First-principles data

Crystal & Space group & Method & Remark & Energy of mixing from TaPd9Ga2 and TaPd9In2 in the I4/mmm structure [meV/atom] \\
\hline
Ta2Pd18InGa3 & I4/mmm & HSE03 & doubtful: it includes the strain energy of another functional's geometry & 3.027 \\